Compound & Symmetry & Case & Theory & Remark & Result \\
\hline
L21 TiCo2Al & - & Ru(Ti), site fraction 1/8 & r2SCAN meta-GGA & - & length of lattice vector a 5.805 angstrom; average distance from the dopant site to its 8 nearest neighbors 2.505 angstrom; atomic volume change ΔΩ/Ω_0 0.354 % \\
MgHgSe2 & Cm & (010) slab, 4.3 Å thick layer & HSE06 hybrid DFT & - & specific surface energy 0.25 J/m2 \\
Fe2AlSi & P4/mmm & (110) surface, 7.9 Å film & r2SCAN meta-GGA & - & magnetic moment 0.53 μB/atom \\
Hf5TaC6 & C2/m & - & DFT (PBEsol) & without LO-TO splitting & top zone-centre optical mode 709 cm-1 \\